Simulation summary

[DFT (PBEsol)] trigonal Dy₂CF₂ (P3̄m1, no. 164): ρ_calc = 8.557 g cm⁻³, average distance from each atom to its closest neighbor = 2.384 Å, unit cell dimension a = 3.617 Å, length of lattice vector c = 6.422 Å, mean distance d_avg of the 7 nearest atoms from the Dy site = 2.450 Å